compound; space group; system; method; result
α-Al2O3; R-3c; Ca on Al's site next to F on O's site, charge +1, spin 1/2, about C1 symmetry, nucleus: Al with 6 O at 1.85 to 1.97 Å, 1.87 Å from the atom with the most spin; r²SCAN on HSE06 geometries; "e²qQ/h of ²⁷Al 1.31 MHz; Voronoi spin population of the atom -0.004 electrons"
2H-aluminium nitride; -; pair made of a nitrogen monovacancy and yttrium at the aluminum position, charge +2, spin 1/2, about Cs symmetry, nucleus: Al with 4 N at 1.86 to 1.91 Å, 2.92 Å from the atom with the most spin, mean of 2 alike; r²SCAN on HSE06 geometries; "e²qQ/h of ²⁷Al -3.77 MHz; Voronoi spin population of the atom 0.004 electrons"
h-boron nitride; P63/mmc; pair made of antisite boron on the nitrogen sublattice and aluminum at the boron position, at the measured lattice, charge +3, spin 1/2, about Cs symmetry, nucleus: Al with 3 N at 1.98 to 1.99 Å and 1 B at 2.13 Å, part of the defect, 2.13 Å from the atom with the most spin; HSE06 hybrid DFT; "e²qQ/h of ²⁷Al 10.7 MHz; η_Q 0.38; Voronoi spin population of the atom 0.111 electrons; spin-up minus spin-down s occupation in the atom's PAW sphere 0.019 electrons; l = 1 component of the spin population in the atom's PAW sphere 0.017 electrons; d contribution to the site's PAW-sphere spin magnetisation 0.018 electrons"
β-trisilicon tetranitride; -; pair made of hafnium at the silicon position and aluminum at the silicon position, charge 0, spin 1/2, about Cs symmetry, nucleus: Al with 4 N at 1.79 to 1.86 Å, part of the defect, 1.86 Å from the atom with the most spin; HSE06 hybrid DFT; "e²qQ/h of ²⁷Al -9.08 MHz; η_Q 0.77; Voronoi spin population of the atom -0.002 electrons; spin-up minus spin-down s occupation in the atom's PAW sphere -0.002 electrons; l = 1 component of the spin population in the atom's PAW sphere -0.005 electrons; d contribution to the site's PAW-sphere spin magnetisation 0.002 electrons"